1. zinc-blende boron nitride, molybdenum at an interstitial site, charge-neutral: DFT-PBEsol (remark: from a small supercell, whose images affect the defect strongly) Mo self-force constant along the softest principal axis 66.0 eV/Å², on-site IFC of Mo (intermediate axis) 69.9 eV/Å², maximum principal value of the onsite force-constant tensor Φii of the molybdenum atom 76.7 eV/Å²